Simulation summary

According to r2SCAN, Zr3Ag2 (space group I4/mmm) has a heat of formation of -0.06 eV atom⁻¹.
According to r2SCAN+rVV10, BiPuCl6 (space group R-3) has a saturation magnetization of 0.25 T.
At the r2SCAN+rVV10 level, Sb4Se3S3 (space group P21/m) shows a stiffness coefficient c46 of -1.9 GPa.
At the r2SCAN level, Ba3AmRu2O9 (space group P63/mmc) shows a local magnetic moment on Am of 4.92 μB and a local magnetic moment on Ru of -1.25 μB.